Simulation summary

| Compound | System | Method | Remark | Lower limit of log_10[R$_{uptake}$(Ru(0001))/R$_{uptake}$(SiO$_{2}$)] at 150 °C | Lower limit of log_10[R$_{uptake}$(Ru(0001))/R$_{uptake}$(SiO$_{2}$)] at 250 °C | Upper limit of the log10 uptake-rate ratio Ru(0001)/SiO$_{2}$ at 150 °C | Upper limit of the log10 uptake-rate ratio Ru(0001)/SiO$_{2}$ at 250 °C |
|---|---|---|---|---|---|---|---|
| clean Ru(0001) vs. amorphous SiO$_{2}$ with 4.1 OH/nm² | initial uptake of (1,3-cyclohexadiene)(p-cymene)ruthenium after the inhibitor (dimethylamino)trimethylsilane (100 Pa; a full layer wherever it stays), precursor at 10 Pa | transition-state theory on r²SCAN+rVV10 (no better than guessing on published processes) | this method missed its lab check on sticking probabilities; first steps on ideal surfaces, not a film's selectivity; one patch of a glass that a learned potential made; the limits are for a further step that takes 1 s or no time; the slab has a lower form; this approach missed its lab check on selectivity; uptake on Ru(0001) is rough; uptake on SiO2 is rough | 23.7 | 19.2 | 25.5 | 23.2 |